WMoPtNi (Pmmm); PET-OMat-S (machine-learned potential); polycrystalline shear modulus in the Voigt-Reuss-Hill approximation 108.8 GPa; polycrystalline Young's modulus (Hill) 285.4 GPa; isotropic Poisson ratio (VRH) 0.311; longitudinal wave speed cL in a polycrystal 5.085 km s⁻¹; transverse sound velocity vt of the polycrystalline aggregate 2.662 km s⁻¹; Debye temperature derived from elastic moduli 364.2 K
Sr2Bi2O2Te3 (C2/m, No. 12); SevenNet-l3i5 (machine-learned potential); polycrystalline shear modulus in the Voigt-Reuss-Hill approximation 13.36 GPa; polycrystalline Young's modulus (Hill) 34.06 GPa; isotropic Poisson ratio (VRH) 0.275; longitudinal wave speed cL in a polycrystal 2.579 km s⁻¹; transverse sound velocity vt of the polycrystalline aggregate 1.437 km s⁻¹; Debye temperature derived from elastic moduli 155.5 K
BaPtGaSn2 (Imm2); MACE-MPA-0 (machine-learned potential); polycrystalline shear modulus in the Voigt-Reuss-Hill approximation 23.13 GPa; polycrystalline Young's modulus (Hill) 60.69 GPa; isotropic Poisson ratio (VRH) 0.312; longitudinal wave speed cL in a polycrystal 3.227 km s⁻¹; transverse sound velocity vt of the polycrystalline aggregate 1.688 km s⁻¹; Debye temperature derived from elastic moduli 189.4 K
CaYbCo4Ge4 (Cmmm, No. 65); MACE-MPA-0 (machine-learned potential); polycrystalline shear modulus in the Voigt-Reuss-Hill approximation 56.26 GPa; polycrystalline Young's modulus (Hill) 143.4 GPa; maximum zone-centre vibrational frequency of the computational cell 274.2 cm-1; energy of mixing ΔE_mix (reference states: YbCo2Ge2 and CaCo2Ge2, both in space group I4/mmm) -3.065 meV per atom; isotropic Poisson ratio (VRH) 0.275; longitudinal wave speed cL in a polycrystal 4.895 km s⁻¹
ZrSiC2 (Pmn21, No. 31); PET-OMAD-S (machine-learned potential); polycrystalline shear modulus in the Voigt-Reuss-Hill approximation 136.8 GPa; polycrystalline Young's modulus (Hill) 334.3 GPa; isotropic Poisson ratio (VRH) 0.222; longitudinal wave speed cL in a polycrystal 8.613 km s⁻¹; transverse sound velocity vt of the polycrystalline aggregate 5.147 km s⁻¹; Debye temperature derived from elastic moduli 750.8 K
Na2Al2SSe3 (C2); GGA-PBEsol; polycrystalline shear modulus in the Voigt-Reuss-Hill approximation 8.31 GPa; polycrystalline Young's modulus (Hill) 22.87 GPa; isotropic Poisson ratio (VRH) 0.376; longitudinal wave speed cL in a polycrystal 3.682 km s⁻¹; transverse sound velocity vt of the polycrystalline aggregate 1.642 km s⁻¹
BaSr4N2Se2 (C2/m, No. 12); MACE-MPA-0 (machine-learned potential); polycrystalline shear modulus in the Voigt-Reuss-Hill approximation 20.97 GPa; polycrystalline Young's modulus (Hill) 54.11 GPa; isotropic Poisson ratio (VRH) 0.290; longitudinal wave speed cL in a polycrystal 4.011 km s⁻¹; transverse sound velocity vt of the polycrystalline aggregate 2.180 km s⁻¹; Debye temperature derived from elastic moduli 238.0 K
Ba3Al2WO9 (P-3m1, No. 164); PET-OMat-S+D3(BJ) (machine-learned potential); polycrystalline shear modulus in the Voigt-Reuss-Hill approximation 58.70 GPa; polycrystalline Young's modulus (Hill) 154.7 GPa; elastic constant C11 281.1 GPa; elastic constant C12 94.41 GPa; elastic constant C13 50.97 GPa; elastic constant C33 314.6 GPa
CaAg3Au2 (Imm2, No. 44); PET-OMAD-S (machine-learned potential); polycrystalline shear modulus in the Voigt-Reuss-Hill approximation 33.35 GPa; polycrystalline Young's modulus (Hill) 89.64 GPa; maximum zone-centre vibrational frequency of the computational cell 243.1 cm-1; energy of mixing ΔE_mix (reference states: CaAu5 and CaAg5, both in space group F-43m) -45.70 meV per atom; isotropic Poisson ratio (VRH) 0.344; longitudinal wave speed cL in a polycrystal 3.580 km s⁻¹
ScAlO3 (P21/m, No. 11); rigid-ion Morse (force field); polycrystalline shear modulus in the Voigt-Reuss-Hill approximation 71.01 GPa; polycrystalline Young's modulus (Hill) 186.2 GPa; isotropic Poisson ratio (VRH) 0.311; longitudinal wave speed cL in a polycrystal 8.698 km s⁻¹; transverse sound velocity vt of the polycrystalline aggregate 4.551 km s⁻¹; Debye temperature derived from elastic moduli 669.2 K; vs observed: ScAlO3 (perovskite, Pnma): shear modulus 140 GPa (isotropic aggregate), longitudinal speed of sound 10.08 km/s (isotropic aggregate value), transverse speed of sound 5.72 km/s (isotropic aggregate)
Rb2CaCd2O4 (C2/m); MACE-MPA-0+D3(BJ) (machine-learned potential); polycrystalline shear modulus in the Voigt-Reuss-Hill approximation 23.82 GPa; polycrystalline Young's modulus (Hill) 60.55 GPa; isotropic Poisson ratio (VRH) 0.271; longitudinal wave speed cL in a polycrystal 3.972 km s⁻¹; transverse sound velocity vt of the polycrystalline aggregate 2.227 km s⁻¹; Debye temperature derived from elastic moduli 275.6 K
AgCuAl4 (R-3m, No. 166); PET-MAD-S 1.6 (machine-learned potential); polycrystalline shear modulus in the Voigt-Reuss-Hill approximation 46.68 GPa; polycrystalline Young's modulus (Hill) 120.8 GPa; elastic constant C11 163.9 GPa; elastic constant C12 70.06 GPa; elastic constant C13 59.11 GPa; elastic constant C33 174.6 GPa
Ga7P4N3 (R3m, No. 160); PET-OMat-S (machine-learned potential); polycrystalline shear modulus in the Voigt-Reuss-Hill approximation 56.13 GPa; polycrystalline Young's modulus (Hill) 139.8 GPa; elastic constant C11 165.2 GPa; elastic constant C12 48.48 GPa; elastic constant C13 46.39 GPa; elastic constant C33 214.6 GPa
CaLaPdCu (F-43m, No. 216); MACE-MPA-0 (machine-learned potential); polycrystalline shear modulus in the Voigt-Reuss-Hill approximation 18.75 GPa; polycrystalline Young's modulus (Hill) 50.13 GPa; elastic constant C11 85.75 GPa; elastic constant C12 33.85 GPa; elastic constant C44 15.05 GPa; isotropic Poisson ratio (VRH) 0.337
TaNi2Ag (P4/mmm, No. 123); MACE-MPA-0 (machine-learned potential); polycrystalline shear modulus in the Voigt-Reuss-Hill approximation 45.78 GPa; polycrystalline Young's modulus (Hill) 122.3 GPa; elastic constant C11 167.5 GPa; elastic constant C12 121.5 GPa; elastic constant C13 103.6 GPa; elastic constant C33 140.2 GPa
HfPdZn2 (P4/mmm); SevenNet-0 (machine-learned potential); polycrystalline shear modulus in the Voigt-Reuss-Hill approximation 42.02 GPa; polycrystalline Young's modulus (Hill) 114.9 GPa; elastic constant C11 188.2 GPa; elastic constant C12 141.0 GPa; elastic constant C13 114.4 GPa; elastic constant C33 187.3 GPa
half-Heusler TiIrSb; PET-OMAD-S (machine-learned potential); polycrystalline shear modulus in the Voigt-Reuss-Hill approximation 45.04 GPa; polycrystalline Young's modulus (Hill) 124.6 GPa; elastic constant C11 228.4 GPa; elastic constant C12 152.6 GPa; elastic constant C44 50.54 GPa; isotropic Poisson ratio (VRH) 0.383
GaBNAs (P-6m2); PET-OMAD-S+D3(BJ) (machine-learned potential); polycrystalline shear modulus in the Voigt-Reuss-Hill approximation 34.90 GPa; polycrystalline Young's modulus (Hill) 91.54 GPa; elastic constant C11 376.3 GPa; elastic constant C12 152.0 GPa; elastic constant C13 6.00 GPa; elastic constant C33 41.28 GPa
Hf2S4BrCl3 (P1, No. 1); PET-MAD-S 1.6+D3(BJ) (machine-learned potential); polycrystalline shear modulus in the Voigt-Reuss-Hill approximation 13.71 GPa; polycrystalline Young's modulus (Hill) 34.62 GPa; maximum zone-centre vibrational frequency of the computational cell 538.6 cm-1; energy of mixing ΔE_mix (reference states: HfS2Br2 and HfS2Cl2, both in space group P-1) 1.294 meV per atom; isotropic Poisson ratio (VRH) 0.263
Ga3AlSb3As (Cm, No. 8); GGA-PBEsol; polycrystalline shear modulus in the Voigt-Reuss-Hill approximation 32.96 GPa; polycrystalline Young's modulus (Hill) 82.69 GPa; maximum zone-centre vibrational frequency of the computational cell 330.4 cm-1; isotropic Poisson ratio (VRH) 0.255; Vickers hardness (empirical model) 4.977 GPa; longitudinal wave speed cL in a polycrystal 4.394 km s⁻¹
MgSc2CSb (P4/mmm); SevenNet-0 (machine-learned potential); polycrystalline shear modulus in the Voigt-Reuss-Hill approximation 36.47 GPa; polycrystalline Young's modulus (Hill) 96.68 GPa; elastic constant C11 158.2 GPa; elastic constant C12 53.94 GPa; elastic constant C13 68.13 GPa; elastic constant C33 133.9 GPa
Cs2SeF4Cl2 (I4/m, No. 87); GGA-PBEsol (remark: doubtful: the result may have an error that comes from the set-up or the analysis); polycrystalline shear modulus in the Voigt-Reuss-Hill approximation 3.86 GPa; polycrystalline Young's modulus (Hill) 8.04 GPa; elastic constant C11 12.93 GPa; elastic constant C12 -1.44 GPa; elastic constant C13 -0.98 GPa; elastic constant C33 7.93 GPa
CsNaCrCl6 (P312); SevenNet-0 (machine-learned potential); polycrystalline shear modulus in the Voigt-Reuss-Hill approximation 3.85 GPa; polycrystalline Young's modulus (Hill) 10.72 GPa; elastic constant C11 25.00 GPa; elastic constant C12 17.17 GPa; elastic constant C13 11.88 GPa; elastic constant C33 19.89 GPa
Ti4Ni4In2SbAs (I-4); PET-OMat-S+D3(BJ) (machine-learned potential); polycrystalline shear modulus in the Voigt-Reuss-Hill approximation 70.93 GPa; polycrystalline Young's modulus (Hill) 181.0 GPa; elastic constant C11 232.3 GPa; elastic constant C12 83.94 GPa; elastic constant C13 86.31 GPa; elastic constant C33 231.8 GPa
TaCoCuAl (F-43m, No. 216); r²SCAN; polycrystalline shear modulus in the Voigt-Reuss-Hill approximation 64.52 GPa; polycrystalline Young's modulus (Hill) 175.0 GPa; elastic constant C11 245.9 GPa; elastic constant C12 181.8 GPa; elastic constant C44 102.7 GPa; isotropic Poisson ratio (VRH) 0.356
NbWMo2 (Imm2, No. 44); PET-OMAD-S (machine-learned potential); polycrystalline shear modulus in the Voigt-Reuss-Hill approximation 88.44 GPa; polycrystalline Young's modulus (Hill) 236.6 GPa; isotropic Poisson ratio (VRH) 0.338; longitudinal wave speed cL in a polycrystal 5.433 km s⁻¹; transverse sound velocity vt of the polycrystalline aggregate 2.689 km s⁻¹; Debye temperature derived from elastic moduli 357.3 K
BaB2C2 (I4/mcm, No. 140); PET-OMAD-S (machine-learned potential); polycrystalline shear modulus in the Voigt-Reuss-Hill approximation 84.38 GPa; polycrystalline Young's modulus (Hill) 206.8 GPa; elastic constant C11 318.1 GPa; elastic constant C12 152.2 GPa; elastic constant C13 34.60 GPa; elastic constant C33 163.4 GPa
Sr2Ag2S2Se (C2/m, No. 12); GGA-PBEsol; polycrystalline shear modulus in the Voigt-Reuss-Hill approximation 24.03 GPa; polycrystalline Young's modulus (Hill) 62.51 GPa; maximum zone-centre vibrational frequency of the computational cell 264.0 cm-1; isotropic Poisson ratio (VRH) 0.301; longitudinal wave speed cL in a polycrystal 4.026 km s⁻¹; transverse sound velocity vt of the polycrystalline aggregate 2.149 km s⁻¹
Hf2GePtS8 (C2/m, No. 12); MACE-MPA-0 (machine-learned potential); polycrystalline shear modulus in the Voigt-Reuss-Hill approximation 24.36 GPa; polycrystalline Young's modulus (Hill) 62.67 GPa; isotropic Poisson ratio (VRH) 0.287; longitudinal wave speed cL in a polycrystal 3.823 km s⁻¹; transverse sound velocity vt of the polycrystalline aggregate 2.091 km s⁻¹; Debye temperature derived from elastic moduli 248.2 K
TiNiB (Cmcm); PET-OMat-S (machine-learned potential); polycrystalline shear modulus in the Voigt-Reuss-Hill approximation 120.7 GPa; polycrystalline Young's modulus (Hill) 300.1 GPa; isotropic Poisson ratio (VRH) 0.243; longitudinal wave speed cL in a polycrystal 7.604 km s⁻¹; transverse sound velocity vt of the polycrystalline aggregate 4.428 km s⁻¹; Debye temperature derived from elastic moduli 666.7 K
KY2NbO6 (R3, No. 146); GGA-PBEsol; polycrystalline shear modulus in the Voigt-Reuss-Hill approximation 48.19 GPa; polycrystalline Young's modulus (Hill) 126.7 GPa; elastic constant C11 210.6 GPa; elastic constant C12 109.6 GPa; elastic constant C13 65.83 GPa
In3Al3P5Sb (P3m1, No. 156); PET-MAD-S 1.6 (machine-learned potential); polycrystalline shear modulus in the Voigt-Reuss-Hill approximation 33.04 GPa; polycrystalline Young's modulus (Hill) 85.10 GPa; elastic constant C11 112.9 GPa; elastic constant C12 45.53 GPa; elastic constant C13 37.22 GPa; elastic constant C33 136.6 GPa